First-principles data

We ran HSE06 on Al on Si's site next to interstitial Fe in diamond cubic Si (space group Fd-3m) (charge +1, spin 2, about Cs symmetry, nucleus: Si with 3 Si at 2.35 to 2.40 Å, 1 Al at 2.51 Å and 1 Fe at 2.61 Å, 2.61 Å from the atom with the most spin, mean of 2 alike) (remark: the isotropic part lacks core polarization) and found that its weakest principal silicon-29 hyperfine coupling is -6.80 MHz, its ²⁹Si principal hyperfine coupling constant (intermediate in magnitude) is -7.67 MHz and its silicon-29 hyperfine interaction along the principal axis of strongest coupling is -17.2 MHz.